First-principles data

Within PBEsol ΔSCF on HSE06+D3(BJ) geometries, an O atom (bonded to 5 Hf at 2.13 to 2.79 Å; 2.3 Å from the defect's centre; 6.1 Å into the amorphous HfO2 from the interface) at an O vacancy (charge +2; 6.1 Å into the amorphous HfO2 from the interface) in a stack of 1L MoS<sub>2</sub> covered by amorphous HfO<sub>2</sub> (remark: atoms' shifts narrowly missed their lab check; one small model of the interface; includes a wider rearrangement of the stack) is found to have a ΔE<sub>B</sub>(O 1s) relative to the same atom in the defect-free system of 0.40 eV, a ΔE<sub>B</sub>^initial(O 1s) vs. the same atom without the defect of 0.52 eV and a final-state component of the O 1s CLS vs. the same atom in the defect-free cell of -0.12 eV. the reaction SiH3SiH* → SiH3* + SiH* on Si-terminated tetragonal MoSi2(112) was studied in RPBE//rev-vdW-DF2 (remark: not checked against measurements; the surface itself rearranges), where its surface reaction energy ΔE, each adsorbate in its own cell equals -0.35 eV. the reaction Mn(OH)<sub>2</sub>(g) → Mn(OH)(g) + OH(g) was studied in B2GP-PLYP-D3(BJ)//ωB97X-D3(BJ) (remark: not checked against measurements), where its 0 K bond dissociation energy equals 4.36 eV. HfO<sub>2</sub> [P2<sub>1</sub>/c, No. 14] (monoclinic baddeleyite, a < b < c, β = 100°, under uniaxial compressive stress along [001]) was studied in DFT (r2SCAN) (remark: the structure may change to another form before the highest stress; past the first instability in r2SCAN), where its (V − V<sub>0</sub>)/V<sub>0</sub> at 26% strain in compression equals -15.8 %, its (V − V<sub>0</sub>)/V<sub>0</sub> at 27% strain in compression equals -15.5 %, its (V − V<sub>0</sub>)/V<sub>0</sub> at 28% strain in compression equals -15.3 % and its (V − V<sub>0</sub>)/V<sub>0</sub> at 30% strain in compression equals -15.2 %. Within PBEsol with a finer k-mesh on r2SCAN+rVV10 geometries, a shorted capacitor of wurtzite Al0.67Sc0.33N (0001) between Ti-ended TiN(111) electrodes (16 cation planes thick, ordered alloy with zigzag chains of the rarer cation, rock-salt TiN strained to fit the film, abrupt single-domain model) (remark: the same calculation in r2SCAN+rVV10 missed its lab check; the electrode is strained by up to 5.6%; includes any change in the interface's bonding) is found to have a change in the interfacial barrier E<sub>C</sub> − E<sub>F</sub> on ferroelectric switching (P away from minus toward the electrode) of -1.00 eV. Within r2SCAN+rVV10//rev-vdW-DF2, SiC adsorbed on Si-terminated NbSi2(10-12) (remark: the same calculation in rev-vdW-DF2 missed its lab check) is found to have an E<sub>f</sub> [CH<sub>4</sub>(g)/SiH<sub>4</sub>(g)/H<sub>2</sub>(g) reference] of 0.77 eV. Within optB86b-vdW, a bilayer of α-In2Se3 (fourfold side down) on α-In2Se3 (fourfold side up) in AcBbA BcCaB stacking (under a vertical pressure of 0.5 GPa, sites lettered from the bottom, anions in capitals) (remark: not checked against measurements; a layer's own planes slip at some shifts, so it may keep its form only by symmetry; sensitive to the choice of valence shells) is found to have a spacing of the atomic planes bounding the van der Waals gap of 2.929 Å. Within r2SCAN+rVV10, Ti grown pseudomorphically on Pd(110) (remark: this method missed its lab check on wetting; the slab's magnetism may be an artefact; a stack has a lower form in a 2×2 cell) is found to have a layer-resolved formation energy per atom, ML 2, relative to unstrained bulk metal of 0.42 eV. Within rev-vdW-DF2, the surface reaction Al(CH<sub>3</sub>)_ad → Al_ad + CH<sub>3</sub>_ad on Ru(10-11) (remark: this method missed its lab check) is found to have an activation barrier relative to the adsorbed reactant of 0.60 eV. An In atom (bonded to 6 O at 2.06 to 2.41 Å) in InGaZnO<sub>4</sub> in the amorphous phase (no defects, quench #3) was studied in HSE06 on r2SCAN geometries (remark: such values missed their lab check, which had only other elements; a learned potential made the glass; the sign means little, as η is near 1), where its ¹¹⁵In quadrupole coupling C_Q (eQV_zz/h) equals -301 MHz. Cl on a lattice site (Cl<sub>Si</sub>) in diamond cubic Si [Fd-3m, No. 227] (charge +2, spin 1/2, about C2v symmetry, nucleus: Si with 4 Si at 2.35 to 2.36 Å, 3.89 Å from the atom with the most spin, mean of 2 alike) was studied in hybrid DFT (HSE06), where its Voronoi spin population of the atom equals 0.006 electrons, its N<sub>s</sub>↑ − N<sub>s</sub>↓ in the atom's PAW sphere equals 0.001 electrons and its local p-channel spin population (PAW-sphere projection) equals 0.001 electrons. H_i in a-In-Ga-Zn-O (In:Ga:Zn = 2:1:1) (average for O sites with 2 In, 1 Ga and 1 Zn nearest neighbors) was studied in DFT (r2SCAN) (remark: a learned potential made the glass; not checked against measurements), where its E − ⟨E⟩ over O sites at q = +1 equals 0.22 eV. An O atom (bonded to 3 In and 1 Zn; 3.97 Å from the defect) at an O vacancy holding one H (charge -1; as H on metal; the missing O was bonded to 3 In; nearest metals In at 1.9 Å, In at 2.0 Å, In at 2.4 Å, In at 2.7 Å and Zn at 4.0 Å) in amorphous ternary oxide containing indium and zinc in a mole ratio of 5 to 1 was studied in HSE06 on r2SCAN geometries (remark: such values missed their lab check; a learned potential made the glass; the structure isn't a minimum in HSE06; it may ionize in a larger cell; metals trap two of the electrons, and in HSE06 such forms are almost never as stable as charge +1; the sign means little, as η is near 1), where its ¹⁷O quadrupolar coupling constant C_Q equals -1.88 MHz. Within PBE0-D3(BJ)/SMD//B3LYP-D4, F⁻-induced Si-Ge bond rupture with NH<sub>4</sub>⁺ present in the SiH<sub>2</sub>(GeH<sub>3</sub>)-GeH<sub>3</sub> cluster model of SiGe in aqueous media (extra explicit H2O: 3, etchant: 1 mol/L, preassociated, pathway: direct, no adduct) (remark: this method missed its lab check; rough, as its top isn't a saddle; a lower path may exist; ωB97M-V's barriers for Ge and SiGe are far above those from measured etch rates) is found to have a maximum Gibbs energy rise from the reactants or any minimum to a later transition state at 25 °C of 106.5 kJ/mol and a log10 of the pseudo-first-order Eyring rate constant per bond in s⁻¹ at 25 °C and 1 mol/L preassociated etchant of -5.9. The reaction O-[C3H9Si]* + Hf(MeCp)2Me(OMe) → O-Hf(MeCp)2(OMe)* + [C3H9Si]Me (Hf(MeCp)2Me(OMe) = methoxo(methyl)bis(methylcyclopentadienyl)hafnium) at a full inhibitor layer of (dimethylamino)trimethylsilane (bound by SiMe3(NMe2) + H* → SiC3H9* + C2H7N; 2.8 per nm²), less one molecule per cell, on a-SiO<sub>2</sub> with an OH site density of 4.1 sites/nm² (1.45 nm² of surface per supercell) was studied in HSE06-D3(BJ)//r2SCAN+rVV10 (remark: not checked against measurements; an unconfirmed saddle; one patch of a glass that a learned potential made; the slab has a lower form), where its transition-state level, with the zero of energy at the separated reactants equals 1.32 eV and its ΔE‡ (from the adsorbed state) equals 2.36 eV. Within DFT (r2SCAN), an In atom (neighbours O at 2.10, 2.12, 2.13, 2.19 and 2.21 Å; nearest metal Zn at 2.97 Å; 4.06 Å from the defect) at an O vacancy (charge +1; the missing O was bonded to 1 In, 1 Ga and 2 Zn; nearest metals Ga at 1.9 Å, In at 2.0 Å, Zn at 2.0 Å, Zn at 2.8 Å and Zn at 2.9 Å) in amorphous In-Ga-Zn-O (In:Ga:Zn = 5:1:6) (remark: not checked against measurements; a learned potential made the glass; it may ionize in a larger cell; this method's Ga and In couplings were 30 to 70% too small in two measured radicals; the isotropic part lacks core polarization; this form is never the stable one in HSE06) is found to have an isotropic ¹¹⁵In HFCC of 100 MHz, a ¹¹⁵In A-tensor principal value (smallest by absolute value) of 98.0 MHz, a ¹¹⁵In hyperfine coupling tensor principal component (intermediate in magnitude) of 98.0 MHz and a ¹¹⁵In hyperfine coupling tensor principal component (largest in magnitude) of 103 MHz. the elementary step CHCH<sub>2</sub>OH* + * → CCH<sub>2</sub>OH* + H* on Co(0001) was studied in harmonic transition-state theory on RPBE//rev-vdW-DF2, where its log10(k<sub>f</sub>/s⁻¹) at 200 °C equals 12.4, its log10(k<sub>f</sub>/s⁻¹) at 300 °C equals 12.6, its log10(k<sub>f</sub>/s⁻¹) at 400 °C equals 12.8 and its log10 k<sub>b</sub> (s⁻¹ per site, unit coverages) at 300 °C equals 7.4. Within DFT (r2SCAN), Au [Fm-3m, No. 225] (stretched along [111], otherwise unconstrained) (remark: past the first instability in r2SCAN) is found to have an elastic strain energy per atom under a tensile strain of 18.8% of 99.0 meV/atom and an elastic strain energy per atom under a tensile strain of 20% of 107.9 meV/atom. Within HSE06 (partly with r2SCAN force constants) + T-matrix and Boltzmann transport, F incorporated on the C sublattice (F<sub>C</sub>) in 4H-SiC (4H polytype, hexagonal (h) C site, neutral, 1 unpaired electron, F relaxed off the site, 1e20 defects/cm³, averaged over directions) (remark: the same calculation in r2SCAN missed its lab check; leaves out scattering by the defect's spin or reorientation; may not be converged in the phonon mesh; from a small supercell, whose images affect the defect strongly; rough, as a distortion around the defect is nearly unstable) is found to have a κ<sub>ph</sub> at 300 K for a 20 nm phonon-boundary scattering length of 24.1 W/(m K), a κ<sub>ph</sub> at 300 K for a 100 nm phonon-boundary scattering length of 46.7 W/(m K) and a κ<sub>ph</sub> at 300 K for a 1000 nm phonon-boundary scattering length of 72.7 W/(m K). Within harmonic transition-state theory on RPBE//rev-vdW-DF2, the reaction CH3C(CH2)NH* → CH3C(CH2)N* + H* on Cu(111) is found to have a log10(k<sub>f</sub>/s⁻¹) at 200 °C of -4.6, a log10(k<sub>f</sub>/s⁻¹) at 300 °C of -1.5, a log10(k<sub>f</sub>/s⁻¹) at 400 °C of 0.6 and a log10 k<sub>b</sub> (s⁻¹ per site, unit coverages) at 300 °C of 4.3. Li<sub>2</sub>AuSn<sub>2</sub> [I4<sub>1</sub>/amd, No. 141] (r2SCAN lattice parameters and atomic positions) was studied in PBEsol + Boltzmann transport with a constant relaxation time (remark: the same calculation in r2SCAN missed its lab check on Hall coefficients for a constant mean free path), where its 295 K ordinary Hall coeff. (low field, B along a, − for electrons, + for holes) equals 4.11 ×10⁻¹⁰ m³/C, its ordinary Hall resistivity per unit field ρ<sub>H</sub>/B at 295 K for weak B along c (negative for electron-like conduction) equals 1.46 ×10⁻¹⁰ m³/C and its orientation-averaged normal Hall coefficient at 295 K (low field, negative for n-type conduction) equals 3.23 ×10⁻¹⁰ m³/C. Ge-substituted ZrO<sub>2</sub> (monoclinic, P21/c) with a Ge cation fraction of 6.25% (lattice-matched to the polar phase's (111) plane under -2% biaxial strain, own minimum-energy orientation, cation disorder from a single Zr<sub>30</sub>Ge<sub>2</sub>O<sub>64</sub> SQS) was studied in r2SCAN+rVV10 (remark: not checked against measurements; the monoclinic phase is strongly distorted), where its orientationally averaged static dielectric constant, clamped cell equals 22.3, its static relative permittivity perpendicular to the film, strain fixed, long axis ~55° and twofold axis ~55° from the normal, normal in its acute angle equals 20.2, its mean high-frequency relative permittivity equals 4.84, its smallest principal value of ε<sub>r</sub>^S (static) equals 16.3, its intermediate principal static κ at fixed strain equals 21.8 and its largest principal static dielectric constant at fixed strain equals 28.6. A free-standing 1.82 nm thick (110) film of NiAl [Pm-3m] (9 atomic layers, with 8.6 N atoms/nm² adsorbed in an ordered layer on the top face) was studied in PBEsol on rescaled r2SCAN geometries, where its N(E<sub>F</sub>) per atom of the conductor equals 0.420 states/(eV atom). Within r2SCAN+rVV10, ZrO<sub>2</sub>, tetragonal, S.G. P42/nmc, cation sites 6.25% La and 3.12% W (zero external stress, random alloy modelled by one Zr<sub>29</sub>La<sub>2</sub>WO<sub>64</sub> SQS) (remark: not checked against measurements) is found to have a calculated band gap E<sub>g</sub> (counting any defect levels) of 3.41 eV. the InCl<sub>3</sub>⁻ + AsH<sub>3</sub> channel of dissociative attachment to InCl<sub>3</sub>(AsH<sub>3</sub>) in the gas phase was studied in PBE0-D3(BJ)//ωB97X-D3(BJ) (remark: not checked against measurements), where its 0 K thermochemical threshold energy equals -1.83 eV. the gas-phase dissociation benzotriazole⁺ → C6H4N3⁺ (SMILES c1ccc2c(c1)[N]N=N2) + H was studied in ωB97M-V//ωB97X-D3(BJ) (remark: not checked against measurements; a ground state's spin is unsure), where its dissociation energy at 0 K equals 4.77 eV. Within r2SCAN on r2SCAN+rVV10 geometries, reacted GaEt3 (split into C4H10Ga (on Al and O) and C2H5 (on Al)) on clean (0001)-oriented α-Al<sub>2</sub>O<sub>3</sub> surface (at a coverage of 0.73/nm²) (remark: other products may be lower) is found to have a vacuum level with the adsorbate relative to that of the adsorbate-free surface of -0.31 eV. Within HISS, oxygen vacancy with incorporated nitrogen near the interface between amorphous HfO<sub>2</sub> and the amorphous InGa<sub>3</sub>Zn<sub>2</sub>O<sub>8</sub> beneath it (distance from interface 1 into the amorphous HfO<sub>2</sub>: 0.2 Å) (remark: one site in one model; one charge is only metastable; the glass itself may hold the carrier; includes a wider rearrangement of the stack; its depth differs with its charge; the same calculation in HSE06 missed its lab check) is found to have an ε(+2/+1) − E<sub>VBM</sub>, a-InGa<sub>3</sub>Zn<sub>2</sub>O<sub>8</sub> of 4.04 eV. an isolated system of one neutral sodium atom and one neutral niobium atom (lowest-energy state found, classical scattering from the repulsive branch, as a function of c.m. collision energy) was studied in scalar-relativistic ωB97M-V (remark: not checked against measurements), where its momentum-transfer cross section at 100 eV equals 3.44 Å², its momentum-transfer cross section at 300 eV equals 1.90 Å², its momentum-transfer cross section at 1000 eV equals 0.949 Å² and its momentum-transfer cross section at 3000 eV equals 0.441 Å². Within r2SCAN+rVV10, a 3-layer stack of WSi2N4 in AbBcBbA BaAcAaB AbBcBbA stacking (stacking notation starts at the bottom, capitals mark anions) is found to have an a (constrained to the monolayer lattice constant a<sub>ML</sub>) of 2.895 Å. the reaction [Ni(H<sub>2</sub>O)<sub>6</sub>]²⁺(aq) + F⁻(aq) ⇌ [NiF(H<sub>2</sub>O)<sub>5</sub>]⁺(aq) + H<sub>2</sub>O was studied in ωB97M-V/C-PCM//B3LYP-D4 with no outer waters (remark: the same calculation in ωB97M-V/SMD missed its lab check), where its decadic logarithm of the complexation constant at 25 °C equals 15.5. Within r2SCAN-D4//ωB97X-D3(BJ), the gas-phase dissociation TaH2F → TaHF + H (remark: not checked against measurements; a ground state's spin is unsure) is found to have a 0 K bond dissociation energy of 3.28 eV.